Computed values

Compound & Space group & System & Method & Remark & Mean electron effective mass [electron masses] & lab value \\
\hline
WMo$_3$Se$_2$Te$_6$ & P3m1, trigonal & - & r²SCAN & - & 0.78 & - \\
SiO2 & P6322 & -0.75% biaxial strain in the (11-20) plane & GGA-PBE & - & 0.56 & SiO2 (amorphous): electron mass = 0.5 m_e (film, tunnelling effective mass, thermally grown thin oxide, Fowler-Nordheim tunnelling) \\
RbHg$_2$BO$_3$F$_2$ & R32, rhombohedral & - & GGA-PBE & - & 0.50 & - \\
TaVO$_5$ & P2/m, monoclinic & pressure: 10 GPa & GGA-PBEsol & doubtful & 0.70 & - \\
cubic double perovskite MgSr$_2$TeO$_6$ & - & - & GGA-PBE & - & 0.36 & - \\
ordered ZnS$_{0.75}$Se$_{0.25}$ & R3m, rhombohedral & - & GGA-PBE & - & 0.15 & - \\
Sr2ZrTiO6 & P4/mmm & - & LAK & doubtful & 0.78 & - \\
ScYO$_3$ & R3c, rhombohedral & -1.5% uniaxial strain parallel to [0001] & GGA-PBEsol & - & 0.96 & - \\
Na3WN3 & Cc & +0.5% biaxial strain in the (010) plane & r²SCAN & - & 0.77 & - \\
SnPtS$_4$ & P2/m, monoclinic & - & LDA & - & 0.46 & - \\
HfZr$_2$TiO$_8$ & I-42m, tetragonal & +3% uniaxial strain parallel to [100] & mBJ & - & 3.66 & - \\
HgNCl & P21/c & at 4 GPa & GGA-PBE & - & 0.45 & - \\
LiCaAlF6 & P-31c & -0.75% biaxial strain in the (0001) plane & GGA-PBEsol & - & 0.58 & - \\
Rb$_2$LiBiCl$_6$ & P4/mmm, tetragonal & - & GGA-PBE & - & 0.24 & - \\
InGa3O6 & R3 & +1.5% biaxial strain in the (0001) plane & LDA & - & 0.21 & - \\
K$_2$SeBr$_6$ & Fm-3m, cubic & +2% uniaxial strain parallel to [111] & GGA-PBE & doubtful & 0.40 & - \\
Na$_2$PbO$_2$ & C2/c, monoclinic & - & vdW-DF2 & - & 0.81 & - \\
ScAlO$_3$ & C2/c, monoclinic & pressure: 8 GPa & TPSS & - & 2.15 & - \\
bixbyite Y$_2$O$_3$ & - & (001) plane strained biaxially by -1% & GGA-PBEsol & - & 0.53 & - \\
ordered In$_{0.5}$Al$_{0.5}$N & P3m1, trigonal & +3% uniaxial strain parallel to [0001] & GGA-PBEsol & - & 0.11 & - \\
H$_4$ScNF$_4$ & I4/mcm, tetragonal & pressure: 2 GPa & r²SCAN+D3(BJ) & - & 0.58 & - \\
ZrTiSn$_2$S$_8$ & - & two-dimensional structure, strained +0.75% along both in-plane axes & GGA-PBEsol & - & 1.02 & - \\
Sn2SSe3 & - & sheet & r²SCAN & doubtful & 0.33 & - \\
Pb$_2$TiSnO$_6$ & Fm-3m, cubic & +1% uniaxial strain parallel to [110] & GGA-PBE & doubtful & 0.31 & - \\
Mg$_2$CdZn$_2$Se$_5$ & Imm2, orthorhombic & - & r²SCAN & - & 0.16 & - \\
Sc$_2$In$_3$Al$_3$N$_8$ & Cmm2, orthorhombic & - & PW91 & - & 0.25 & - \\
YScAl$_2$N$_4$ & P2/m, monoclinic & - & r²SCAN & - & 0.36 & - \\
Ag$_5$PS$_4$Cl$_2$ & Amm2, orthorhombic & +3% strain along [001], no Poisson relaxation & r²SCAN & - & 0.26 & - \\
PbSnZr2O6 & P4/mmm & - & WC & doubtful & 0.26 & - \\
GeSi2O6 & C2 & - & r²SCAN & - & 0.53 & - \\
cubic perovskite CaHfO$_3$ & - & - & vdW-DF & - & 0.54 & - \\
Zn5Se2Te3 & I-4m2 & - & LDA & - & 0.08 & - \\